Compound & System & Functional & Remark & Core-level C 1s binding-energy shift (relative to C bonded to N and 3 C in gaseous Mo(NtBu)2(NMe2)2) [eV] \\
\hline
amorphous SiO2 with a surface OH density of 4.1 nm⁻² & C atom (in C12H31MoN4; bonded to N and 3 C; one of 2 alike) of reacted Mo(NtBu)2(NMe2)2 (turned into C12H31MoN4 (with H from the slab, on O)), adsorption density 0.34 nm⁻² & PBEsol ΔSCF on r2SCAN+rVV10 geometries & not checked against measurements; one small patch, and a learned potential made the glass; the surface is metastable, as it has a lower form; other products may be lower & -0.01 \\